Calculated properties

crystal  case  method  remark  result
rocksalt magnesium oxide  hafnium on the magnesium site (Hf_Mg), +1 charge state with 1 unpaired e⁻, excluding scattering by free carriers  r2SCAN + T-matrix and Boltzmann transport  this method missed its lab check on dopants that give free carriers; the defect's scattering is probably a little low; leaves out scattering by the defect's spin or reorientation  lattice thermal conductivity at 300 K (1e17 defects/cm³) 53.7 W/(m K); lattice thermal conductivity at 300 K (1e18 defects/cm³) 53.2 W/(m K); lattice thermal conductivity at 300 K (1e19 defects/cm³) 49.2 W/(m K); lattice thermal conductivity at 300 K (1e20 defects/cm³) 33.2 W/(m K); lattice thermal conductivity at 300 K (1e21 defects/cm³) 11.9 W/(m K)
corundum (alumina)  carbon interstitial (C_i), N_defect = 1e20 cm^-3, charge state -2, free-carrier scattering omitted  r2SCAN + T-matrix and Boltzmann transport  this method missed its lab check on dopants that give free carriers; the defect's scattering is probably a little low  lattice thermal conductivity at 300 K (perpendicular to c) 27.3 W/(m K); lattice thermal conductivity at 300 K (along c) 28.2 W/(m K)